Simulation summary

compound; symmetry; case; lab value; method; remark; electron affinity χ [eV]
orthorhombic TlTaS3 (010); Pnma, No. 62; 5.2 Å film; -; PBEsol; -; 5.05
MoSe2; -; sheet; -; SCAN; -; 4.02
Al4P2AsSb; Cm; (010) surface, 4.1 Å film; -; PBE+D4; -; 3.82
cubic NaPF6 (sodium hexafluorophosphate); Fm-3m, No. 225; (001) face, 11.7 Å film; -; PBE0@PBE; -; 1.37
cubic Li3Sb (trilithium antimonide); Fm-3m, No. 225; (110) face, 9.2 Å film; Li3Sb (hexagonal, P63/mmc): electron affinity 2.9 eV (n-type); HSE06@PBE; -; 2.63
WMoS3Se; Pm; sheet, 2 layers; -; HSE06@PBE; doubtful; 4.02
bct carbon (101); I4/mmm, No. 139; 6.5 Å film, hydrogen-capped; -; r2SCAN+D4; -; 0.56
In2PSb; -; (11-20) film, about 9 Å thick ({110} on the underlying cubic axes); -; PBEsol; -; 3.93
monoclinic ZrTiO4 (zirconium titanate); C2/m, No. 12; (100) face, 15.4 Å film; -; PBEsol; -; 3.99
diamond-cubic germanium (110); Fd-3m, No. 227; 12.1 Å film, hydrogen-capped; -; PBEsol; -; 3.71
InGaO3; -; thin (100)-oriented layer, about 13 Å thick (on the ordered crystal's own axes); -; HSE06@PBE; -; 4.54
tetragonal YSc4N5 (110); I4/m, No. 87; 15.3 Å film; -; PBEsol; -; 3.65
zinc-blende CdS; F-43m; (110) surface, 12.4 Å film; CdS (P63mc): electron affinity 4.5 eV (approximate value); PBE; -; 4.48
rhombohedral GaAlN2 (11-20); R3m, No. 160; 9.4 Å film; -; PBEsol; -; 3.70
trigonal InGa2Sb3 (11-20); P3m1, No. 156; 4.4 Å film; -; revPBE+D3; -; 3.44
ZnSe (zinc(II) selenide); -; thin (110)-oriented layer, about 8 Å thick, with S for the outermost Se; -; PBEsol; -; 3.93
Na2Te (disodium telluride); -; thin (110)-oriented layer, about 8 Å thick, with K for the outermost Na; -; HSE06@PBE; -; 1.60
w-indium(III) nitride (11-20); -; 7.1 Å film; InN (P63mc): electron affinity 5.8 eV; LAK; -; 4.82
trigonal CdHgTe2 (11-20); P3m1, No. 156; 9.2 Å film; -; HSE06+D3(BJ); -; 3.77
AlBAs2; R3m; (11-20) surface, 3.7 Å film; -; HSE06; -; 3.74
monoclinic SnPtS2Se2; Pm, No. 6; ultrathin sheet, 2 layers; -; LDA; doubtful; 4.69
trigonal Cu2InGaO4 (10-10); P-3m1, No. 164; 8.2 Å film; -; revPBE+D3(BJ); -; 4.41
wurtzite MgO; P63mc; (10-10) surface, 14.3 Å film; MgO (Fm-3m): electron affinity 1 eV; MS2; -; 2.32
zinc-blende SiGe (110); -; 3.9 Å film, hydrogen-capped; -; PBE0@PBE; -; 2.20